Calculated properties

DFT-LDA gives MnFe2MgN [P4/mmm] (+2% biaxial strain in the (001) plane, other dimensions held) an energy relative to the unstrained structure of 11.94 meV/atom and a mean in-plane stress (negative in compression) of 8.560 GPa.

SevenNet-0 (machine-learned potential) gives calcium cobalt copper silicide (CaCoCuSi$_2$) [I-4m2, #119] a K$_0$ of 107 GPa.